Computed values

Co2Ga2Ge in P-3m1 was studied in r2SCAN meta-GGA, where its ΔEf equals -0.15 eV atom⁻¹.
Sr4Ce3PaN8 in R-3m was studied in r2SCAN meta-GGA, where its ΔEf equals -1.47 eV atom⁻¹.
ScPd7Au4 in P-1 was studied in r2SCAN meta-GGA, where its ΔEf equals -0.37 eV atom⁻¹.
Within r2SCAN meta-GGA, MoCo2Zn in Fm-3m is found to have a ΔEf of 0.04 eV atom⁻¹.